ZrCp(NMe2)3 adsorbed on α-quartz SiO2(0001) with 9.7 geminal silanols per nm², intact molecule, surface coverage 0.70 nm^-2; r²SCAN+rVV10; shortest hydrogen bond (O-H···N, from the surface's H to the acceptor) 1.75 Å; largest change in Zr-N bond length on adsorption 0.045 Å; largest change in Zr-C bond length on adsorption -0.016 Å; largest change in C-N bond length on adsorption 0.012 Å